First-principles data

Task: estimate the HSE06+D3 result for ordered Hg₀.₈Cd₀.₂O (#44).
Answer: total magnetic moment per atom 0.00 μB/atom

As measured, LiH4BO4 (Pbca) has a density of 1.8 g/cm³ (298 K).
Q: What does r2SCAN+rVV10 give for LiH4BO4 (P2)?
A: The density is 1.96 g/cc and the cohesive energy is 4.53 eV/atom.